Simulation summary

r2SCAN predicts that a complex of a N interstitial defect and a P dopant on a Si site (N_i–P_Si) in 4H-SiC (4H polytype, charge +1, C1 symmetry, local vibrational mode: the 4th highest of 4, in a phonon gap) has a fractional contribution of the defect's nitrogen atom to the kinetic energy of the mode of 0.15, a kinetic energy fraction of the mode localized on a C neighbor at 1.36 Å from the defect N of 0.13, a kinetic energy fraction of the mode localized on a C neighbor at 1.82 Å from the defect P of 0.11, a kinetic energy distribution (KED) fraction for one carbon atom in the vicinity of the defect of 0.09, a kinetic energy fraction of the mode localized on a Si neighbor at 1.70 Å from the defect N of 0.09 and a kinetic energy fraction of the mode localized on a Si neighbor at 1.72 Å from the defect N of 0.08.
G0W0@ωB97X-D3(BJ)//ωB97X-D3(BJ) gives gaseous ZnEt(OEt) (name: ethoxo(ethyl)zinc) (remark: not checked against measurements) an ionization energy of occupied level 14, counted from the highest, degenerate levels grouped of 17.1 eV, an ionization energy of occupied level 15, counted from the highest, degenerate levels grouped of 20.0 eV, an ionization energy of occupied level 16, counted from the highest, degenerate levels grouped of 20.3 eV, an ionization energy of occupied level 17, counted from the highest, degenerate levels grouped of 23.8 eV, an ionization energy of occupied level 18, counted from the highest, degenerate levels grouped of 23.9 eV and an ionization energy of occupied level 19, counted from the highest, degenerate levels grouped of 29.5 eV.
HISS gives an O-vacancy defect near the SiO2/Si0.25Ge0.75(001) interface, Si0.25Ge0.75 strain-free (z = 5.4 Å into a-SiO2 (z = 0 at interface 1), bonding neighbors: 2 Si) (remark: one site in one model; shallow levels aren't counted) a q (E_VBM ≤ EF ≤ E_CBM, Si0.25Ge0.75) of 0.00 e.
harmonic transition-state theory on r²SCAN+rVV10//rev-vdW-DF2 predicts that RhCl(CO)2* → Rh(CO)2* + Cl* on Rh(111) precovered with 15.9 Zn/nm² (in-plane cell area 1.01 nm²) (remark: the same calculation in rev-vdW-DF2 missed its lab check on clean surfaces' barriers; the slab's lower magnetic state isn't used; may be too fast, as any rise to the separated fragments isn't counted) has a log10 of the fraction of gas-phase collisions with the surface that lead to reaction at 300 °C of 0.0.
PBEsol predicts that a single Ge adatom on Pd(100) has a dTS(ad–Pd), shortest, lowest-barrier hop of 2.30 Å, a zTS − z_top(clean) for the lowest-barrier hop of 1.81 Å, a Bader charge at the saddle point for the most favorable hop of 0.55 e and a Hirshfeld spin moment (absolute value) of the diffusing adatom at the top of the lowest hopping barrier of 0.00 Bohr magnetons.
HSE06 (relaxed in HSE06) gives interstitial hydrogen in amorphous indium tin oxide (In:Sn = 1:1) (EF − E_CBM = 0, Δμ = 0 with respect to ½H2) (remark: a learned potential made the glass; not checked against measurements; some of its traps are shallow in r2SCAN, and may ionise in a larger cell) a std. dev. of formation energy over sites, q = -1 of 0.36 eV.
HSE06+D3(BJ) predicts that the sulfur-vacancy–hydrogen complex near the interface of amorphous-HfO2-capped monolayer WS2 (defect depth 1.5 Å from interface 1, host monolayer WS2) (remark: one site in one model; the passivant doesn't stay bonded at the defect; its depth differs with its charge; not checked against measurements) has a hydrogen binding energy (positive when bound, relative to the free atom) for a charge-conserving reaction at q = 0 of 3.16 eV, a hydrogen binding energy (positive when bound, relative to the free atom) for a charge-conserving reaction at q = -1 of 2.77 eV, an Eb relative to an isolated H atom (positive if bound), EF at the valence-band maximum of monolayer WS2 of 4.52 eV, a binding energy relative to a free H atom, positive if bound, Fermi level at the gap center of 1L WS2 of 3.49 eV and a passivation energy relative to a free H atom (positive for binding), EF at the conduction-band edge of monolayer WS2 of 2.77 eV.
HSE06 on r²SCAN+rVV10 geometries gives strontium and molybdenum co-doped tetragonal-phase HfO2 (P42/nmc), at 3.12% and 3.12% of cation sites, respectively (stress-free, Hf30SrMoO64 SQS supercell, one configuration) (remark: the same calculation in r2SCAN+rVV10 missed its lab check; the tetragonal cell is distorted, and is tetragonal only on average) a total energy relative to the ferroelectric orthorhombic phase (Pca21) of 30.1 meV per formula unit.